Computed values

With r2SCAN, we obtain for the vacancy–yttrium complex (VN–YAl) in 2H-AlN (charge +1, atom: N with 3 Al at 1.87 Å and 1 Y at 2.19 Å, 2.2 Å from the defect) (remark: leaves out electrons in basins with no nucleus) a QTAIM atomic charge of N in the ground state of -2.28 e and a Bader charge difference Δq of N (defective minus pristine crystal) of 0.12 e.
Calculations on one Ir atom filling a single Al vacancy in the top atomic layer of the Al-terminated (110) facet of Al3Ti with rev-vdW-DF2 yield a h_Ir above the clean-surface top atomic plane of -0.22 Å, a displacement Δr of Ir from its nominal lattice site of 0.22 Å, a shortest Ir–Al distance of 2.46 Å, a shortest Ir–Ti distance of 2.68 Å, a net charge on iridium (Bader partitioning) of -2.60 e and a max. host atom displacement of 0.13 Å.
Calculations on the first transition state in the aqueous cleavage of the Si-Si bond of SiH2(SiH3)-SiH3 (a cluster model of silicon) by F⁻ (6 further explicit waters, etchant at 1 mol/L, associative path; at this point: Si-F forms) with B3LYP-D4/C-PCM yield a Si–Si_LG distance (LG: leaving group) of 2.414 Å, a magnitude of the imaginary wavenumber of 96 cm-1, a bond-forming Si–F distance of 2.144 Å and an entering group–reaction centre–leaving group angle of 178 °.
With HSE06 on r²SCAN geometries, we obtain for an O atom (bonded to 3 Ga; 3.57 Å from the defect) at interstitial H (charge -1; as H on metal; nearest metals Ga at 1.6 Å, Ga at 2.3 Å, Ga at 2.4 Å, Ga at 2.8 Å and Ga at 3.0 Å) in a-In-Ga-O (cation ratio In:Ga = 1:5) (remark: such values missed their lab check; a learned potential made the glass; usually not the lowest form at this charge) a C_Q(¹⁷O) of 5.17 MHz.
With ωB97M-V/SMD//B3LYP-D4, we obtain for the Si–Si bond-breaking reaction of NH4⁺/F⁻ with SiHF2-SiH3, a cluster model for silicon, in water (3 more waters included explicitly, 1 mol dm⁻³ etchant with its components already associated, proceeds associatively) (remark: this method missed its lab check) a gas-phase electronic component of the free-energy barrier at 25 °C of 168.9 kJ mol⁻¹, a contribution of implicit solvation to the free energy of activation at 25 °C of -100.0 kJ mol⁻¹, a zero-point component ΔE_ZPE of the Gibbs activation energy at 25 °C of -1.4 kJ mol⁻¹, a thermal enthalpy contribution to ΔG‡ at 25 °C of -3.8 kJ mol⁻¹ and an entropic component of the activation free energy (−TΔS, 25 °C) of 7.8 kJ mol⁻¹.
Calculations on the band of the antisymmetric Si-F stretch of F bonded to Si (the lower in wavenumber of 2 such; one mode per cell) at the reacting site before the step F* + SiF3* → SiF4 (earlier: SiF4 dissociates at its bond to F) on bare Ir(111) (1.0 nm² cell) with r²SCAN+rVV10 (remark: such values missed their lab check in r2SCAN+rVV10) yield an ω_harm of 893 cm-1.
Calculations on a vanadium-on-zinc substitution in ordered Mg0.5Zn0.5Se (space group P-4m2) (ordered structure, atoms exchanged with the bulk elements) with r²SCAN+rVV10 with HSE06 band edges (remark: not checked against measurements) yield a defect formation energy E^f for a mid-gap Fermi level of 0.50 eV and a most stable charge state with the Fermi level at midgap of 1 e.
Calculations on the aqueous reaction NH3 + Ta(O)(OH)2(OTa(O)(OH)2) → Ta(O)(OH)2(NH2) + Ta(O)(OH)3 (undissociated molecules at 1 mol/L in pure water, no explicit solvent) with DLPNO-CCSD(T)/CBS//B3LYP-D4 plus ωB97M-V/SMD solvation (remark: checked against only a few measurements) yield a Gibbs free energy change for the reaction at 25 °C of 63.7 kJ mol⁻¹.
Calculations on (CH3)2NNH2(a) → N(CH3)2(a) + NH2(a) on Mo(110) precovered with 1.8 × 10¹⁴ CH2CHCHCH2/cm² (1.12 nm² of surface per periodic cell) with RPBE//rev-vdW-DF2 (remark: the layer has a lower arrangement that the search missed) yield a forward activation barrier from the adsorbed reactant of 0.15 eV and a TS energy shift, covered minus clean surface, gas-referenced of 0.34 eV.
With HSE06-D3(BJ) on r²SCAN+rVV10 geometries, we obtain for a bilayer of α-In2Se3-type Ga2Te3 (fourfold side down) on α-In2Se3-type Ga2Te3 (fourfold side up) midway between AcBbA BcCaB and AcBbA CaAbC stacking (sites lettered from the bottom, anions in capitals) (remark: not checked against measurements; a layer's own planes slip at some shifts, so it may keep its form only by symmetry; sensitive to the layer spacing, which this method didn't relax) a bilayer energy minus that of the AcBbA BcCaB stacking order of 31.89 meV per unit cell.
With DD-PBE0 on r²SCAN geometries, we obtain for Rh_i in amorphous GeS2 (ε_F = E_g/2, referenced to the VBM) (remark: not checked against measurements; a learned potential made the glass; no lower charge was tried; the guest binds to a flaw of the glass in some cells) a stable charge state q of -1 e.
Calculations on the band of the antisymmetric Hf-Cl stretch of Cl bonded to Hf (mixed with the antisymmetric In-O stretch of O bonded to Hf and three In; the higher in wavenumber of 2 such; one mode per cell) at the reacting site after the step O-H* + HfCl4 → O-HfCl3* + HCl on hydroxyl-bearing (111) face of In2O3 (bixbyite structure) with 3.4 OH per nm² in bridging sites (cell covering 1.8 square nanometres) with r²SCAN+rVV10 (remark: the product may have lower forms) yield a mean bond length ⟨r⟩ of the stretching bonds of 2.353 Å and a Cartesian harmonic force constant k coupling the two atoms along their bond of 12.9 eV/Å².
Calculations on the AsO3(C2H4NO2)²⁻ ion in water solution (tetrahedral, singlet, ligand bound by 1 amine N; ligand, in any protonation state: glycinate) with B3LYP-D4/C-PCM with 12 explicit outer waters yield a ⟨r(As–N_amine)⟩ of 1.977 Å, an As–oxo bond length (avg.) of 1.676 Å, a number of hydrogen bonds donated to outer-sphere water molecules of 2 and a number of hydrogen bonds donated to the solute by outer-shell water molecules of 10.
Calculations on an In atom (bonded to 6 O; 2.46 Å from the defect) (the higher in shift of 2 such) at interstitial H (charge +1; as a hydroxyl; nearest metals In at 2.5 Å, In at 2.5 Å, In at 2.7 Å, Ga at 2.7 Å and Ga at 2.7 Å) in a-In-Ga-O (cation ratio In:Ga = 1:2) with r2SCAN (remark: not checked against measurements; a learned potential made the glass; without the cell's charged background, about 0.2 eV higher per unit of positive charge; with the core hole its sign may differ) yield an In 1s XPS binding energy shift (initial-state approximation) referenced to the mean of all In sites in the defect-free film of 0.43 eV and a defect-induced initial-state shift in the In 1s binding energy of the same atom of 0.10 eV.
Calculations on an isolated slab of 6 cation layers cleaved from bulk rutile TiO2 (P42/mnm) along the (110) plane (2×1 cell, bare, doped with 1 N for O and 1 F for O per 38 Å² cell, dopants in the second cation layer) with one-shot HSE06 on r²SCAN+rVV10 orbitals and geometries (remark: not checked against measurements) yield a solution energy of nitrogen for host + HF + NH3 → N-doped host + H2O of 1.508 eV per N.
Calculations on the nitrogen–germanium complex (NO–GeLa) in hexagonal La2O3 (space group P-3m1) (charge +1, spin 1/2, on the O site with 4 La at a mean 2.39 Å, about C1 symmetry, nucleus: La with 6 O at 2.36 to 2.69 Å and 1 N at 2.73 Å, 2.73 Å from the atom with the most spin) with PBEsol on HSE06 geometries (remark: this charge is never the stable one) yield an atomic spin population (Voronoi partitioning) of 0.015 electrons.